Q: What does r2SCAN give for Zr₂Ag₂Al in Cmmm?
A: The R(450 nm) is 56 %, the R(550 nm) is 54 %, the R(633 nm) is 57 % and the R(650 nm) is 57 %.

Q: What does r2SCAN give for Sr₅Ga₅Si in P6̄m2?
A: The R(450 nm) is 56 %, the R(550 nm) is 53 %, the R(633 nm) is 55 % and the R(650 nm) is 55 %.

Q: What does r2SCAN give for ScPd₉Bi₂ in P4/mmm?
A: The R(450 nm) is 61 %, the R(550 nm) is 63 %, the R(633 nm) is 62 % and the R(650 nm) is 61 %.

Q: What does r2SCAN give for FeRhAl2 in I4/mmm?
A: The R(450 nm) is 44 %, the R(550 nm) is 56 %, the R(633 nm) is 59 % and the R(650 nm) is 60 %.

Task: estimate the r2SCAN result for YNi₆Ge₄ in P6̄m2.
Answer: R(450 nm) 42 %, R(550 nm) 51 %, R(633 nm) 54 % and R(650 nm) 54 %

Task: estimate the r2SCAN result for NdAuAs₂ in Pnma.
Answer: R(450 nm) 50 %, R(550 nm) 51 %, R(633 nm) 49 % and R(650 nm) 49 %

Q: What does r2SCAN+rVV10 give for Ge₅Te₆ in R3̄m?
A: The R(450 nm) is 68 %, the R(550 nm) is 69 %, the R(633 nm) is 62 % and the R(650 nm) is 61 %.

Task: estimate the r2SCAN result for LaZn₄ in I4/mmm.
Answer: R(450 nm) 58 %, R(550 nm) 56 %, R(633 nm) 61 % and R(650 nm) 61 %

Q: What does r2SCAN give for Zr₆Rh₅Cu in Immm?
A: The R(450 nm) is 34 %, the R(550 nm) is 41 %, the R(633 nm) is 59 % and the R(650 nm) is 61 %.

Q: What does r2SCAN give for YMgPt₆ in P4/mmm?
A: The R(450 nm) is 67 %, the R(550 nm) is 58 %, the R(633 nm) is 50 % and the R(650 nm) is 50 %.

Q: What does r2SCAN give for CuGaAl in P4/nmm?
A: The R(450 nm) is 72 %, the R(550 nm) is 51 %, the R(633 nm) is 45 % and the R(650 nm) is 48 %.

Q: What does r2SCAN give for BaRhGa₂ in Pmmn?
A: The R(450 nm) is 54 %, the R(550 nm) is 48 %, the R(633 nm) is 53 % and the R(650 nm) is 53 %.

Task: estimate the r2SCAN result for LiIrIn2 in Fm-3m.
Answer: R(450 nm) 38 %, R(550 nm) 41 %, R(633 nm) 41 % and R(650 nm) 43 %

Task: estimate the r2SCAN result for Ca₃LaIr₈ in P3m1.
Answer: R(450 nm) 58 %, R(550 nm) 61 %, R(633 nm) 62 % and R(650 nm) 63 %

Q: What does r2SCAN give for LaScMg₂Ag₄ in R3̄m?
A: The R(450 nm) is 52 %, the R(550 nm) is 58 %, the R(633 nm) is 58 % and the R(650 nm) is 58 %.

Task: estimate the r2SCAN result for Hf3TaAl2C2 in P3m1.
Answer: R(450 nm) 44 %, R(550 nm) 43 %, R(633 nm) 46 % and R(650 nm) 47 %